Calculated properties

gaseous MnCp(CO)(OH2) (name: aqua(carbonyl)(cyclopentadienyl)manganese) was studied in ωB97M-V//ωB97X-D3(BJ) (remark: not checked against measurements; a ground state's spin is unsure; spin-contaminated), where its vertical electron affinity EA_v equals 0.04 eV and its adiabatic electron affinity (AEA) with the anion as a loose complex of fragments equals 0.68 eV.
Within B2GP-PLYP-D3(BJ)//ωB97X-D3(BJ), gaseous Fe(allyl) (name: (allyl)iron) (remark: not checked against measurements; a ground state's spin is unsure; this method's vertical and adiabatic electronic energies are in an impossible order, so at least one is poor) is found to have a vertical electron affinity EA_v of 0.64 eV.